Within DFT-r2SCAN, Lu₃InCr₆O₂₄ (C2) is found to have a shear modulus G of 19 GPa and a tensile modulus of 54 GPa.